Simulation summary

Within HSE06 on r2SCAN geometries, a Zn atom (bonded to 4 O; 2.16 Å from the defect) at an O vacancy (charge +2; the missing O was bonded to 1 In and 3 Zn; nearest metals In at 1.9 Å, Zn at 2.2 Å, Zn at 2.6 Å, Zn at 3.0 Å and Zn at 3.3 Å) in amorphous indium zinc oxide with an atomic In:Zn ratio of 1:1 (remark: such values missed their lab check; a learned potential made the glass; includes a lasting rearrangement of the glass) is found to have a QCC C_Q for Zn-67 of -26.8 MHz.
Within HSE06 on r2SCAN geometries, an In atom (bonded to 5 O; 3.64 Å from the defect) at interstitial H (charge -1; as a hydroxyl; nearest metals In at 2.4 Å, In at 2.5 Å, Zn at 2.6 Å, In at 2.7 Å and In at 2.8 Å) in amorphous indium zinc oxide with an atomic In:Zn ratio of 2:1 (remark: such values missed their lab check, which had only other elements; a learned potential made the glass; it may ionize in a larger cell; metals trap two of the electrons, and in HSE06 such forms are almost never as stable as charge +1; includes a lasting rearrangement of the glass; the sign means little, as η is near 1) is found to have an indium-115 quadrupolar coupling C_Q of -116 MHz.
Within GGA-PBEsol, the A-type step on the (111) surface of cobalt disilicide (fluorite (C1) lattice, unreconstructed, monolayer-high step) (remark: the same calculation in r2SCAN+rVV10 missed its lab check) is found to have a step line energy normalized to that of the B step (close-packed, triangular microfacet) of 1.29 and an isolated-ledge energy per unit length extrapolated from vicinal surfaces with 5.4–15.2 Å wide terraces of 216.8 meV/Å.
Within rev-vdW-DF2, GeH4 on the 0.5 ML threefold-O (2×1) precovered W(110) surface (0.88 intact molecules per nm²) (remark: not checked against measurements; at best metastable, as a reacted form is lower in r2SCAN+rVV10) is found to have an adsorption energy, defined as E(adsorbate/surface) − E(surface) − E(free adsorbate) of -0.38 eV.
Within r2SCAN+rVV10, Ca and Si co-doped wurtzite AlN (16.7% and 16.7% of cation sites, respectively) ((0001) epitaxial film, +3% biaxial strain, alloy modeled by one Al32Ca8Si8N48 SQS, polarization reversal of 48 formula units along the lowest path found without constraints) (remark: not checked against measurements) is found to have a polarization reversal barrier of 58.2 meV per formula unit.
Sb on C's site in Ti2AlC in P63/mmc was studied in optB86b-vdW on r2SCAN geometries (remark: not checked against measurements), where its Sb impurity formation energy, referenced to bulk Sb and diamond equals 6.36 eV.
An Os_Zn center in wurtzite zinc oxide in No. 186 (charge state +1, total spin 3/2, point group approx. Cs) was studied in PBEsol on HSE06 geometries (remark: the ground state is unsure), where its spin population summed over all O atoms equals 0.84 electrons, its spin population summed over all Os atoms equals 1.96 electrons and its spin population summed over all Zn atoms equals 0.19 electrons.
a cluster of 5 Ti atoms on a MoSe2 monolayer (most stable three-dimensional or standing geometry) was studied in r2SCAN+rVV10, where its minimum intra-cluster Ti-Ti bond length equals 2.48 Å, its shortest distance to a surface Se atom equals 2.39 Å, its overall charge state of the cluster from Bader charge analysis equals 2.84 e, its total Hirshfeld spin moment of the cluster equals 5.4 μ_B and its adhesion energy relative to the free cluster frozen in its supported geometry (positive = bound) equals 5.99 eV.
A Zn atom (bonded to 4 O; 3.06 Å from the defect) at interstitial H (charge -1; as H on metal; nearest metals Zn at 1.6 Å, Zn at 1.7 Å, Zn at 2.8 Å, Zn at 3.1 Å and Zn at 3.2 Å) in amorphous indium zinc oxide with an atomic In:Zn ratio of 1:3 was studied in HSE06 on r2SCAN geometries (remark: such values missed their lab check; a learned potential made the glass; usually not the lowest form at this charge; includes a lasting rearrangement of the glass), where its QCC C_Q for Zn-67 equals 24.8 MHz.
Within r²SCAN, P_i migration in nickel monosilicide in No. 62 (P substitutional on a Si site by kick-out in the ground state, highest saddle of [010] migration, P coordinated by 4 Si + 6 Ni) is found to have a partial charge on phosphorus from Bader analysis of -1.36 e and a V_Bader(P) of 13.9 Å^3.
Within PBEsol ΔSCF on HSE06 geometries, an O atom (bonded to 4 In at 2.09 to 2.30 Å; 3.8 Å from the defect's centre; 4.8 Å into the amorphous In2O3 from the interface) at an O vacancy (charge +2; 2.6 Å into the amorphous In2O3 from the interface) in a stack of amorphous HfO2/amorphous In2O3 heterostructure (remark: atoms' shifts narrowly missed their lab check; one small model of the interface; includes a wider rearrangement of the stack) is found to have a XPS binding-energy shift of O 1s from the same atom's defect-free value of 0.88 eV, an initial-state term of ΔEB(O 1s) relative to the same atom in the defect-free model of 0.97 eV and a core-hole screening contribution to the O 1s shift with respect to the same atom in the absence of the defect of -0.09 eV.
bond scission in Mo(NH)(PF3)4* to give Mo(NH)(PF3)3* and PF3* on a β-Mo2N(001) slab terminated by Mo and N atoms was studied in RPBE//rev-vdW-DF2 (remark: a bond is so stretched that an adsorbate may be little more than its pieces; further bonds break past the saddle), where its Ea from the adsorbed reactant equals 0.19 eV.
Within r²SCAN, one impact of a neutral 35 eV Ar atom on bare Mo(110) (incident along the normal, aimed at a point 0.1 Å from the middle of the widest gap between the top atoms, on a line that passes 1.56 Å from Mo at the top and 1.72 Å from Mo at the top, slab at 0 K, at the moment of the greatest force on the projectile) (remark: not checked against measurements; one trajectory, not a mean) is found to have an E_pot − E_pot(slab at rest, projectile at ∞) of 17.68 eV.
A C atom (bonded to 2 H, C and Si) of intact adsorbed (3-aminopropyl)triethoxysilane on surface-hydroxylated m-ZrO2(-111) (4.5 OH_br/nm²) (adsorption density 0.75 nm⁻²) was studied in PBEsol ΔSCF on r2SCAN+rVV10 geometries (remark: its lab check passed, but had no case like this; a bond of the surface opens), where its EB(C 1s) (adsorbate-free surface E_vac = 0, calibrated to one experimental line) equals 289.85 eV.
An ordered monolayer of the amine C10H6F17N (R-NH2 → RNH2*, R = 1H,1H,2H,2H-perfluorodecyl) on bare Co(0001) (2.72 molecules per nm², 1 per cell) was studied in BEEF-vdW on rev-vdW-DF2 geometries (remark: not checked against measurements), where its per-molecule reaction energy ΔEr (from the uncoated surface and gaseous reactant, ΔEr < 0 favorable) equals -1.39 eV and its φ (uncoated substrate) equals 5.14 eV.
The reaction O-H* + Ti(NMe2)4 → O-Ti(NMe2)3* + HNMe2 (first ligand exchange) on Ge(100)-(2×1), with one OH and one H on each dimer, and every OH on the same side of the row (1.28 nm² cell) was studied in HSE06-D3(BJ)//r2SCAN+rVV10 (remark: r2SCAN+rVV10 missed its lab check on barriers; a lower path may exist), where its transition-state energy relative to the adsorbed state equals 0.13 eV, its transition-state energy relative to the separated reactants equals -0.87 eV, its barrier for the back reaction of the adsorbed products equals 0.63 eV and its effective energy barrier including the desorption step (largest climb from any state to any later state) equals 0.13 eV.
Within r2SCAN+rVV10, In_4 cluster on TiN(111) with NH at 100% of the next-layer N sites (unreacted with the surface) (remark: this method missed its lab check; an idealized termination) is found to have an E_upright/heaped − E_flat of -0.12 eV.
the gas-phase reaction Cu(C5Me5) → Cu + C5Me5 was studied in a collision-limit estimate on CCSD(T)//PBE0-D3(BJ) (remark: not checked against measurements; the program warned about an electronic state), where its common logarithm of an upper bound on the high-pressure-limit rate constant in s⁻¹ at 200 °C equals -7.9, its common logarithm of an upper bound on the high-pressure-limit rate constant in s⁻¹ at 300 °C equals -3.6 and its common logarithm of an upper bound on the high-pressure-limit rate constant in s⁻¹ at 400 °C equals -0.6.
a single Fe adatom on 4H-SiC(0001), with one H on each top Si atom (including any reaction with the surface) was studied in HSE06+D3(BJ)//r2SCAN+rVV10 (remark: the same calculation in r2SCAN+rVV10 missed its lab check; it reacts with the surface, and a lower structure may well be missing), where its binding energy relative to the free atom (positive = bound) equals 0.96 eV.
Within r²SCAN, single-layer α-In2Se3-structured Al2SSe2 with atomic planes S/Al/Se/Al/Se from the bottom up (relaxed from a polar start, tetrahedral metal below and octahedral metal above) (remark: not checked against measurements; another form is lower than the polar one) is found to have a calculated electronic band gap of 1.62 eV.
Within HSE, Zr on Al's site next to Zr on Al's site in alpha-Al2O3 in R-3c (charge -1, spin 1/2, about Ci symmetry, nucleus: Zr with 6 O at 2.07 to 2.23 Å, part of the defect and with the most spin, mean of 2 alike) (remark: hardly checked against measurements for such a metal; much of the isotropic part may be the PAW potential's error; the isotropic part is numerically unsure by about 3 MHz; the orbital term is left out, and may be large; the isotropic part lacks core polarization) is found to have a ⁹¹Zr principal hyperfine coupling constant of smallest magnitude of 7.90 MHz, a ⁹¹Zr principal hyperfine coupling constant of intermediate magnitude of 22.0 MHz and a ⁹¹Zr hyperfine interaction tensor eigenvalue of greatest magnitude of 48.1 MHz.
Within r2SCAN+rVV10, O2 adsorbed on graphite(0001) (0.77 intact molecules per nm²) is found to have a closest-contact distance between adsorbate O and surface C atoms not bonded to each other of 3.18 Å and a largest O-O bond length change upon adsorption of 0.003 Å.
Within PBE0-D3(BJ) on r2SCAN+rVV10 geometries, one Ar atom in Hf2Si2O5N2 (amorphous) (remark: not checked against measurements; a learned potential made the glass; in some cells what the saddle joins is unconfirmed, or the top is approximate, as no saddle converged, or the energy may include a settling of the glass) is found to have a median percolation barrier for diffusion through 5 glass cells, each measured from its deepest site of 3.29 eV.
Within GGA-PBEsol, Bi_4 on fully CH3-terminated Si(111) (one CH3 on each top Si atom) (most stable cluster geometry obtained, surface reaction not included) (remark: the same calculation in r2SCAN+rVV10 missed its lab check) is found to have an Eb/n relative to isolated adatoms (positive = attractive) of 2.38 eV, an adatom detachment energy (one atom, final state an isolated adatom) of 4.01 eV, an average energy per atom needed to remove all atoms of the cluster from the surface to vacuum as free atoms of 2.43 eV and a reaction energy for dissociation into adsorbed fragments of 2 and 2 atoms of 3.42 eV.